Calculated properties

orthorhombic Cu₂HgZrSe₂Te₂ in Fmm2 by r2SCAN+D3(BJ) -> average volume per atom 27 Å^3/atom
ScGaAl2N4 in P3m1 by DFT-PBEsol -> lowest optical-branch frequency at the BZ center (negative for an imaginary mode) 112.6 cm-1, ε_∞ (isotropic average) 5.603, κ_l,avg (300 K) 68.51 W/(m·K), lattice thermal conductivity perpendicular to the c axis at 300 K 87.19 W/(m·K), κ_L along the c axis at 300 K 31.15 W/(m·K), Tr(κ_L)/3 at 300 K with zero isotopic mass variance 70.01 W/(m·K)
tetragonal Cu₃BiSe₄ in I4̄2m by BEEF-vdW -> theoretical band gap 0.0 eV
orthorhombic YSc₄InN₆ in Pmmm by DFT-HSE06 -> D_calc 5.363 g/cm^3, mean distance to the closest neighbouring atom 2.246 angstrom, cell parameter a 3.241 angstrom, b-axis lattice constant 4.604 angstrom, length of lattice vector c 9.703 angstrom, ⟨d_NN⟩ (In site, 6-fold coordination) 2.319 angstrom
triclinic LaNiO₄ in P1̄, +1% uniaxial deformation along [001] by DFT-HSE06 -> net spin moment 0.2 μ_B/atom
tetragonal LaAu₂In₂ in I4/mmm by AM05 -> N(E) within ~0.2 eV of E_F 0.532 states/eV per atom
trigonal Pd₃PtS₈ in P3̄m1 by SCAN+rVV10 -> average volume per atom 18 Å^3/atom
orthorhombic Co₅Ti in Amm2 by DFT (LDA) -> N(E) within ~0.4 eV of E_F 1.391 states/eV per atom, spin polarisation near the Fermi level -25.69 %, largest atomic spin magnetic moment 1.161 μB
monoclinic CsInS₂ in C2/c by HSE06+BSE -> n_BSE(589 nm) 2.210
CePdP in P63/mmc by PET-OMat-S (machine-learned potential) -> E_f -1.2 eV/atom
rhombohedral cesium dichlorobromide in R3̄m by DFT-r2SCAN -> average volume per atom 34 Å^3/atom
As2Ga2AlSb5 in R3m by DFT (LDA) -> average volume per atom 30 Å^3/atom
monoclinic GaB₃Sb₂As₂ in Cm by DFT-HSE06 -> theoretical band gap 0.4 eV
rhombohedral ordered SnS₁.₇₅Se₀.₂₅ in R3m, at 1.5 GPa by DFT-PBEsol (remark: without LO-TO splitting) -> maximum zone-center phonon frequency (no LO-TO splitting) 318 cm-1
tetragonal Zr₄AgZn₃ in P4/mmm by PET-OMat-S (machine-learned potential) -> E_f -0.2 eV/atom
orthorhombic Nb₃In in Cmmm by rev-vdW-DF2 (remark: doubtful: it includes the strain energy of another functional's geometry) -> E_f 0.0 eV/atom